Simulation summary

[r²SCAN] Ti2Ta2Mo3 in C2/m: C11 = 283 GPa, C12 = 173 GPa, C13 = 134 GPa, C22 = 286 GPa, C23 = 152 GPa, C33 = 311 GPa
[r²SCAN] Co2FeGe in P4/mmm: imaginary part of the interband dielectric function at 3 eV = 16, imaginary part of the interband dielectric function at 5 eV = 8.6
[r²SCAN] Rb3In3SnO8 in R-3m: minimum tin–oxygen bond distance d_min = 2.11 Å, minimum indium–oxygen bond distance d_min = 2.19 Å, minimum rubidium–oxygen bond distance d_min = 2.86 Å
[r²SCAN] MnRh6Ga in P4/mmm: d ln M/d ln V = 0.87, bulk modulus under hydrostatic loading = 230 GPa
[r²SCAN] Ba3Sr4Ag in P4/mmm: magnetization M = 0.00 μB/atom
[r²SCAN+rVV10] LaGdSi2I2 in P3m1: atomic volume = 29.1 Å³/atom
[r²SCAN+rVV10] C12H15ClO3 in P-1: C45 = 1.5 GPa, C46 = 0.2 GPa, C56 = 0.8 GPa
[r²SCAN+rVV10] C10H10O6 in C2/c: electron effective mass along c = 2.5 m0
[r²SCAN] HfFe2Pd8 in C2/m: EFG tensor eigenvalue V_zz for Hf = -3.30 ×10²¹ V/m², quadrupole asymmetry parameter for hafnium = 0.65, unsigned quadrupole coupling constant (QCC) of Hf = 269 MHz, max. NQR freq. (Hf) = 55.0 MHz, EFG tensor eigenvalue V_zz for Fe = 1.34 ×10²¹ V/m², quadrupole asymmetry parameter for iron = 0.13
[r²SCAN] Sc6Cu7Zn16 in Fm-3m: plasma frequency ω_p = 2.41 eV, Fermi-surface rms average of v_F = 3.14 ×10⁵ m/s, product of resistivity and mean free path = 28.6 ×10⁻¹⁶ Ω m²
[r²SCAN shifted to the HSE06 gap] Rb4CuF7 in C2/m: index of refraction at 8° to the a-axis for a wavelength of 589 nm = 1.53, RI at 589 nm (close to the ab-plane normal) = 1.68, RI at 589 nm (along b) = 1.75
[r²SCAN] Sc3Ni8Ag in R3m: mean atoms-in-molecules (AIM) charge on Sc = 1.55 e, mean atoms-in-molecules (AIM) charge on Ni = -0.54 e, mean atoms-in-molecules (AIM) charge on Ag = -0.35 e
[r²SCAN] YbHfO3 in Pnma: calculated min. direct gap = 0.76 eV, calculated band gap with SOC = 0.34 eV
[r²SCAN] Cu2Au3Al2 in Immm: unscreened Drude ħω_p = 6.67 eV, smallest principal Drude plasma energy ħω_p = 6.16 eV, lowest volume plasmon energy E_p = 13.24 eV, quasi-static Q_LSPR (−ε_1/ε_2) at 633 nm = 0.29, solar absorptance at zero transmittance = 31 %, visible light transmission (VLT) through a 10 nm film = 22 %
[r²SCAN] Mg6Ni16Ge7 in Fm-3m: reflectivity (450 nm) = 44 %, reflectivity (550 nm) = 55 %, reflectivity (633 nm) = 64 %, reflectivity (650 nm) = 65 %
[r²SCAN+U] Ge2V2O7 in C2/c: average Bader volume per Ge atom = 7.7 Å^3, average Bader volume per V atom = 9.0 Å^3, average Bader volume per O atom = 15.2 Å^3